Ga0.378In0.622As [F-43m, cubic], substitutionally disordered alloy by r2SCAN+rVV10 -> mixing energy 16.5 meV/atom, interaction parameter 0.140 eV per shared site, density 5.54 g/cm³, volume above Vegard's law -0.1 %
Lu1.5La0.5O3 [Ia-3, cubic], substitutionally disordered alloy by r²SCAN -> mixing energy 34.4 meV/atom, interaction parameter 0.458 eV per shared site, density 8.45 g/cm³, volume above Vegard's law -0.1 %
Ba0.255Pb0.745S [Fm-3m, cubic], substitutionally disordered alloy by r2SCAN+rVV10 -> mixing energy 10.0 meV/atom, interaction parameter 0.105 eV per shared site, density 6.60 g/cm³, volume above Vegard's law 0.4 %
CaZn0.5Au1.5 [Imma, orthorhombic], substitutionally disordered alloy by r²SCAN -> mixing energy -59.8 meV/atom, interaction parameter -0.478 eV per shared site, density 9.35 g/cm³, volume above Vegard's law -0.6 %
Co0.75Ni2.25B [Pnma, orthorhombic], substitutionally disordered alloy by r²SCAN -> mixing energy 16.7 meV/atom, interaction parameter 0.119 eV per shared site, net spin moment 0.36 μB/atom, density 8.42 g/cm³, volume above Vegard's law 0.6 %
Zn0.886Cd0.114Te [F-43m, cubic], substitutionally disordered alloy by r2SCAN+rVV10 -> mixing energy 4.5 meV/atom, interaction parameter 0.089 eV per shared site, density 5.72 g/cm³, volume above Vegard's law -0.1 %
In1.5V0.5O3 [R-3c, rhombohedral], substitutionally disordered alloy by r2SCAN+U -> mixing energy 33.2 meV/atom, interaction parameter 0.443 eV per shared site, net spin moment 0.00 μB/atom, density 6.74 g/cm³, volume above Vegard's law 0.4 %
Zn0.25Ni0.75CO3 [R-3c, rhombohedral], substitutionally disordered alloy by r2SCAN+U -> mixing energy 0.6 meV/atom, interaction parameter 0.015 eV per shared site, net spin moment 0.00 μB/atom, density 4.40 g/cm³, volume above Vegard's law 0.0 %
Ca0.75Gd0.25TiO3 [Pnma, orthorhombic], substitutionally disordered alloy by r2SCAN+U -> mixing energy -4.0 meV/atom, interaction parameter -0.108 eV per shared site, net spin moment 0.30 μB/atom, density 4.84 g/cm³, volume above Vegard's law -0.1 %
Zn0.891Cd0.109S [F-43m], random alloy by r²SCAN -> mixing energy 7.2 meV/atom, interaction parameter 0.149 eV per shared site, density 4.23 g/cm³, volume above Vegard's law -0.1 %
Ta0.75Cr2.25B4 [Immm, orthorhombic], substitutionally disordered alloy by r²SCAN -> mixing energy 46.6 meV/atom, interaction parameter 0.580 eV per shared site, density 7.96 g/cm³, volume above Vegard's law 1.5 %
Zn0.889Mg0.111Te [F-43m, cubic], substitutionally disordered alloy by r2SCAN+rVV10 -> mixing energy 7.0 meV/atom, interaction parameter 0.141 eV per shared site, density 5.46 g/cm³, volume above Vegard's law 0.0 %
Y5Si1.5Ga1.5 [P63/mcm, hexagonal], substitutionally disordered alloy by r²SCAN -> mixing energy -8.4 meV/atom, interaction parameter -0.089 eV per shared site, net spin moment 0.01 μB/atom, density 4.79 g/cm³, volume above Vegard's law -0.1 %
Mn0.75Mg0.25V2O4 [I41/a, tetragonal], substitutionally disordered alloy by r2SCAN+U -> mixing energy 2.0 meV/atom, interaction parameter 0.076 eV per shared site, density 4.60 g/cm³, volume above Vegard's law 0.1 %
W0.048Sn0.952S2 [P-3m1, trigonal], substitutionally disordered alloy by r2SCAN+rVV10 -> mixing energy 11.1 meV/atom, interaction parameter 0.737 eV per shared site, net spin moment 0.03 μB/atom, density 4.48 g/cm³, volume above Vegard's law 0.6 %
Sr2V0.467Rh0.533O4 [I4/mmm], random alloy by r2SCAN+U -> mixing energy -37.7 meV/atom, interaction parameter -1.059 eV per shared site, net spin moment 0.03 μB/atom, density 5.64 g/cm³, volume above Vegard's law -1.0 %
Ti0.125Zr0.875O2 [P21/c, monoclinic], substitutionally disordered alloy by r²SCAN -> mixing energy 12.9 meV/atom, interaction parameter 0.354 eV per shared site, density 5.63 g/cm³, volume above Vegard's law 0.5 %
LaSc0.125In0.875O3 [Pnma, orthorhombic], substitutionally disordered alloy by r²SCAN -> mixing energy 0.4 meV/atom, interaction parameter 0.017 eV per shared site, density 6.96 g/cm³, volume above Vegard's law 0.0 %
LuMn0.75V0.25O3 [Pnma, orthorhombic], substitutionally disordered alloy by r2SCAN+U -> mixing energy 3.3 meV/atom, interaction parameter 0.088 eV per shared site, net spin moment 0.70 μB/atom, density 8.37 g/cm³, volume above Vegard's law -0.1 %
BaMo0.5Zr0.5(PO4)2 [P-1], random alloy by r2SCAN+U -> mixing energy 1.5 meV/atom, interaction parameter 0.073 eV per shared site, density 3.98 g/cm³, volume above Vegard's law 0.0 %
Sc0.125Al1.875O3 [R-3c, rhombohedral], substitutionally disordered alloy by r²SCAN -> mixing energy 21.2 meV/atom, interaction parameter 0.903 eV per shared site, density 3.98 g/cm³, volume above Vegard's law 0.1 %
YTi0.5V0.5O3 [Pnma], random alloy by r2SCAN+U -> mixing energy -6.8 meV/atom, interaction parameter -0.137 eV per shared site, net spin moment 0.30 μB/atom, density 5.39 g/cm³, volume above Vegard's law 0.2 %
Sc1.8Lu0.2Si2O7 [C2/m, monoclinic], substitutionally disordered alloy by r²SCAN -> mixing energy 1.3 meV/atom, interaction parameter 0.077 eV per shared site, density 3.70 g/cm³, volume above Vegard's law -0.1 %
Y0.108Sc0.892N [Fm-3m, cubic], substitutionally disordered alloy by r²SCAN -> mixing energy 27.8 meV/atom, interaction parameter 0.578 eV per shared site, density 4.50 g/cm³, volume above Vegard's law 0.3 %